Computed values

HSE06 ΔSCF on r²SCAN+rVV10 geometries gives a surface O atom (bonded to Si, and to Si of the adsorbate; 0.4 Å below the adsorbate-free surface's top heavy atom) beside the adsorbed product of the step O-SiPh(OMe)2* + H2O → O-SiPh(OH)(OMe)* + MeOH (earlier: SiPh(OMe)3 binds at O-H and loses OMe as MeOH) on SiO2(101) (α-cristobalite, single SiOH: 4.9 nm⁻²) (surface coverage 0.61 nm⁻²) (remark: its lab check passed, but had no case like this; the product may have lower forms) a core-level O 1s binding energy (from the vacuum level of the adsorbate-free surface, calibrated to one measured line) of 537.75 eV and a core-level O 1s binding-energy shift (relative to the substrate's own line) of -0.20 eV.
PBEsol ΔSCF on r²SCAN+rVV10 geometries predicts that a surface O atom (bonded to 4 Hf; 3.5 Å below the surface's top heavy atom) of OH-terminated amorphous HfO2 (6.7 OH nm⁻²) (remark: its lab check passed, but had no case like this; one small patch, and a learned potential made the glass) has a core-level O 1s binding energy (from the vacuum level, calibrated to one measured line) of 534.12 eV and a core-level O 1s binding-energy shift (relative to the substrate's own line) of -0.39 eV.